formula; case; method; remark; infrared intensity per cell for polarization perpendicular to the surface [km/mol]
amorphous SiO2 with a surface OH density of 4.1 nm⁻²; band of the O-H stretch of OH bonded to Si (2 modes per cell) at the reacting site before the step O-H* + Si(nPr)(OMe)3 → O-Si(OMe)3* + C3H8, supercell cross-section 1.5 nm²; r2SCAN+rVV10; "not checked against measurements; one small patch, and a learned potential made the glass"; 65